crystal & space group & case & theory & DOS near E_F (about ±0.4 eV) [states/eV per atom] \\
\hline
Pt3Zn3Ge2 & Pm & Mg substituting for Zn (next to 5 Pt and 1 Zn), 8.33% Mg & DFT (r2SCAN) & 0.304 \\